When the thallium gold iodide TlAu₃I₄ (P-1, triclinic) is calculated with r2SCAN, the average volume per atom is 36.4 Å^3/atom.
When ScNbSe₂I₅ (F222, orthorhombic) is calculated with r2SCAN+D4, the average volume per atom is 35.6 Å^3/atom.
We ran r2SCAN on Cr₂SeS₂ (C2/m, monoclinic) and found that its average volume per atom is 17.9 Å^3/atom.
When KNaSe2 (P63/mmc) is calculated with r2SCAN+rVV10, the average volume per atom is 29.7 Å^3/atom.
When the gadolinium palladium boride GdPd₇B (F-43m, cubic) is calculated with r2SCAN, the average volume per atom is 15.2 Å^3/atom.
When La3Zr2SbSe2 (P4/mmm) is calculated with PBE, the average volume per atom is 27.5 Å^3/atom.
We ran r2SCAN on the Sc-Ni-Be-Zn compound ScNi₂BeZn₂ (P6/mmm, hexagonal) and found that its average volume per atom is 13.1 Å^3/atom.
We ran PBEsol on the protactinium technetium phosphide PaTcP (P6₃/mmc, hexagonal) and found that its average volume per atom is 17.6 Å^3/atom.
We ran HSEsol on the sodium molybdenum sulfide NaMoS₂ (P-1, triclinic) and found that its average volume per atom is 16.8 Å^3/atom.
When the sodium calcium fluoride NaCaF₃ (P6₃/mmc, hexagonal) is calculated with HSE06, the average volume per atom is 16.6 Å^3/atom.
When the titanium vanadium silicide TiV₂Si₆ (C222, orthorhombic) is calculated with r2SCAN, the average volume per atom is 13.0 Å^3/atom.
We ran PBE on Ti₂BS (P-3m1, trigonal) and found that its average volume per atom is 13.6 Å^3/atom.
We ran r2SCAN+rVV10 on EuBi₃O₄Cl₄ (Pmm2, orthorhombic) and found that its average volume per atom is 18.4 Å^3/atom.
We ran r2SCAN on CrRuSbO6 (P42nm) and found that its average volume per atom is 10.7 Å^3/atom.
When Ba2ClF3 (P4mm) is calculated with r2SCAN+rVV10, the average volume per atom is 20.9 Å^3/atom.
We ran HSE06 on KSiBO4 (P31c) and found that its average volume per atom is 11.7 Å^3/atom.